Simulation summary

| Crystal | Space group | Case | Theory | Average DOS within approximately ±0.4 eV of the Fermi level [states/eV per atom] |
|---|---|---|---|---|
| Sc4Y2Ge3O2 | I4/mmm | neutral Ge-site vacancy (VGe) (9-fold site), 33 atoms per supercell | HISS | 0.454 |